Calculated properties

| compound | symmetry | case | method | result |
|---|---|---|---|---|
| YThO3I | P-3m1 | - | DFT-r2SCAN | shear modulus G 24 GPa; modulus of elasticity in tension 59 GPa |
| CaCu6O8(111) slab | Fm-3m | - | DFT-r2SCAN | r2SCAN-calculated adsorption energy E_ads for H2O -0.58 eV |
| NaLiBa2B12Se2 | C222_1 | - | DFT-HSE06 | computed E_g 0.98 eV |
| In2Ga13RhO24 | P-1 | (110) surface | DFT-r2SCAN | ionization potential 5.74 eV |
| Li3LaSb2 | P-3m1 | - | DFT-r2SCAN | bulk modulus B_0 43 GPa |
| Ca18HfSn11O42 | P1 | - | DFT-r2SCAN | mean atomic volume 13.1 A^3/atom |
| Ta3V4Sn3C5 | R3m | compare: mixture | DFT (LDA) | volume V calculated within the local density approximation (LDA) 12.69 A^3/atom; E_f (LDA) -0.464 eV atom⁻¹; maximum atomic moment m_max within the LDA 0.00 μ_B |
| RbSrCl3 | R-3 | - | r2SCAN+rVV10 | mean atomic volume 35.2 A^3/atom |